Simulation summary

| formula | space group | system | functional | remark | result |
|---|---|---|---|---|---|
| Hf₃Zn₂CdGa₆ | C2/m | - | WC | doubtful: it includes the strain energy of another functional's geometry | energy of mixing from HfZnGa2 and HfCdGa2 in the P4/mmm structure 8.275 meV/atom |
| In₄AlAs₅ | I4̄ | - | PBE0 | - | volume 27.1 Å³/atom |
| Ge₂Si | P3̄m1 | +1.5% biaxial strain parallel to (0001) | PET-MAD-S 1.6 (machine-learned potential) | - | volume 22.4 Å³/atom |
| AlB3N3As | R3m | - | GGA-PBEsol | - | density of states within about 0.2 eV of the Fermi level 0.109 states/eV per atom |
| TiPt₂Se₄Te₂ | P3̄m1 | uniaxial ε_[112̄0] = +2%, ε_⊥ = 0 | r2SCAN+D3(BJ) | - | density of states within about 0.2 eV of the Fermi level 0.300 states/eV per atom; spin polarisation near the Fermi level 65.73 %; largest spin moment on one atom 0.275 μB; energy relative to the unstrained cell 3.871 meV/atom; uniaxial stress, positive in tension 2.666 GPa |
| Ba₃InO | Pm3̄m | +1% biaxial strain parallel to (001) | GGA-PBEsol | - | resistivity times mean free path, ρλ (along c) 16.08 10⁻¹⁶ Ω m²; energy relative to the unstrained cell 1.143 meV/atom; mean in-plane stress, positive in tension 0.555 GPa |
| Mg₂V₂IBr₇ | Cm | - | rVV10 | not the ground state | largest spin moment on one atom 2.655 μB |
| Zr4Al7B | P-6m2 | - | HSE | doubtful: the cell and its end members may not have kept one structure | energy of mixing from ZrB2 and ZrAl2 in the P6/mmm structure 162.3 meV/atom |